Simulation summary

a 6-atom Mg cluster on Rh(111), unreacted with the surface
functional: DFT (PBEsol)
remark: the same calculation in r2SCAN+rVV10 missed its lab check; a larger cell may hold a lower, longer shape
energy of the heaped or upright form less the flat-lying form: 1.30 eV

GaF3(01-12), fivefold site, ligand transfer F* + BCl3 → Cl* + BFCl2, which hands Cl to a top Ga atom (originally bonded to 5 F; already with 1 Cl in place of as many F), 2.01 nm² cell
functional: RPBE//r2SCAN+rVV10
remark: r2SCAN+rVV10 missed its lab check on barriers; other bonds change too
activation barrier (from an intermediate): 0.42 eV
transition-state energy (relative to the separated reactants): 0.27 eV
reverse barrier (from an intermediate): 0.33 eV

indium zinc oxide (amorphous, 1 In per 3 Zn), O atom (bonded to 1 In and 3 Zn; to 1 In and 2 Zn without the defect; 2.72 Å from the defect) at an O vacancy (charge 0; the missing O was bonded to 4 Zn; nearest metals Zn at 1.2 Å, Zn at 1.5 Å, Zn at 2.6 Å, Zn at 3.0 Å and Zn at 3.0 Å)
functional: HSE06 on r2SCAN geometries
remark: such values missed their lab check; a learned potential made the glass; it may ionize in a larger cell; includes a lasting rearrangement of the glass
quadrupole coupling C_Q of ¹⁷O: 1.92 MHz

shorted capacitor of polar (Pca21) Hf0.5Zr0.5O2 (001) on Ti-ended TiN(111) and under Al(111), 8 cation planes thick, ordered alloy, rock-salt TiN and fcc Al strained to fit the film, abrupt single-domain model, polarization counted from cubic fluorite, polarized toward the top interface
functional: spin-polarized r2SCAN+rVV10 on geometries relaxed without spin
remark: the same calculation in HSE06 missed its lab check; the top electrode is strained by up to 6.9%; an electrode reconstructed
electron barrier (interface that the polarization points away from): 1.02 eV
electron barrier (interface that the polarization points toward): 1.73 eV
hole barrier (interface that the polarization points away from): 3.60 eV
hole barrier (interface that the polarization points toward): 2.89 eV

wurtzite GaN, Mg incorporated on the Ga sublattice adjacent to Cd incorporated on the Ga sublattice, charge 0, spin 1, about Cs symmetry, nucleus: N with 2 Ga at 1.92 Å, 1 Mg at 2.06 Å and 1 Cd at 2.21 Å, with the most spin
functional: r2SCAN on HSE06 geometries
remark: in a test radical the isotropic part was over 25% off the all-electron value
isotropic ¹⁴N hyperfine coupling a: 16.5 MHz
axial ¹⁴N hyperfine coupling b (A∥ = a + 2b): 11.2 MHz

monoclinic HfO2 (P2_1/c), Ag incorporated on the Hf sublattice, charge -2, spin 1/2, about C1 symmetry, nucleus: O with 2 Hf at 1.99 to 2.06 Å and 1 Ag at 2.06 Å, 2.06 Å from the atom with the most spin
functional: DD-PBE0 on HSE06 geometries
isotropic ¹⁷O hyperfine coupling a: -63.0 MHz
axial ¹⁷O hyperfine coupling b (A∥ = a + 2b): -22.9 MHz
quadrupole coupling eQVzz/h of ¹⁷O: -3.03 MHz
net spin on the atom (in its Voronoi cell): 0.137 electrons

clean Cu(110), ordered monolayer of the carboxylic acid C5H10O2 (R-COOH → RCOO* + ½ H2, R = butyl), 3.72 molecules per nm², 1 per cell
functional: rev-vdW-DF2
remark: this kind of calculation missed its lab check; such changes were mostly too negative; a thicker slab binds a little more weakly
change in work function on coating: -0.32 eV

Si-site Ge near the a-SiO2/a-InGaZnO4 interface, 5.7 Å into the amorphous SiO2 from interface 2, at a site bonded to 4 O
functional: HISS
remark: one site in one model; shallow levels aren't counted
stable charge across the gap of amorphous InGaZnO4: 0.00 e

a-InGaZnO (In:Ga:Zn = 3:1:1), H atom (of a hydroxyl; nearest O at 0.983 and 1.90 Å; its O has In at 2.13 Å (which has 5 O), In at 2.16 Å (5 O)) at interstitial H (charge -1; as a hydroxyl; nearest metals In at 2.4 Å, In at 2.7 Å, In at 2.7 Å, In at 3.0 Å and Ga at 3.2 Å)
functional: HSE06 on r2SCAN geometries
remark: such values missed their lab check, which had only other elements; a learned potential made the glass; the structure isn't a minimum in HSE06; it may ionize in a larger cell; metals trap two of the electrons, and in HSE06 such forms are almost never as stable as charge +1
quadrupole coupling C_Q of ²H: 0.245 MHz
field-gradient asymmetry η: 0.06

Si3H8_ad → SiH3SiH2_ad + SiH3_ad on I-precovered Mo3Si(110) (Si-term., 5.9 I_ad/nm²), 1.35 nm² cell
functional: harmonic transition-state theory on rev-vdW-DF2
remark: this method missed its lab check on clean surfaces' barriers; it may split as it lands; the layer rearranges into a higher form than its reference, and a lower one may exist; no saddle, and the path may rise further
log10 of the forward rate constant in s⁻¹ (200 °C): -6.8
log10 of the forward rate constant in s⁻¹ (300 °C): -4.0
log10 of the forward rate constant in s⁻¹ (400 °C): -2.0

wurtzite AlN co-doped with Li (8.33% of cation sites) and Hf (16.7% of cation sites), stress-free, one quasi-random Al36Hf8Li4N48 cell, lowest unconstrained path found for polarization reversal in 48 formula units
functional: r2SCAN+rVV10
remark: not checked against measurements
switching barrier: 67.4 meV per formula unit

indium gallium oxide (amorphous, 1 In per 2 Ga), O atom (neighbours Ga at 1.86 Å (which has 5 O), Ga at 1.90 Å (5 O), In at 2.09 Å (5 O)), defect-free, quenched sample 8, 1 eV broadening, energy scale calibrated to ZnO's measured peak
functional: r2SCAN with a full core hole
remark: such values missed their lab check; a learned potential made the glass
onset of the O K-edge absorption (where the cross-section reaches 0.25 Mb): 532.36 eV
centroid of the O K-edge absorption (over 528 to 548 eV): 539.01 eV
peak energy of the O K-edge absorption (1st of 4 peaks): 534.1 eV
peak energy of the O K-edge absorption (2nd of 4 peaks): 537.0 eV
peak energy of the O K-edge absorption (3rd of 4 peaks): 540.2 eV
peak energy of the O K-edge absorption (4th of 4 peaks): 546.7 eV